| Formula | Space group | System | Method | Remark | Substitutional energy [eV] |
|---|---|---|---|---|---|
| Zr5Si3 | P-31m, #162 | Al_Si center, on 1 of 18 sublattice sites | LDA | doubtful: it includes the strain energy of another functional's geometry | 1.4 |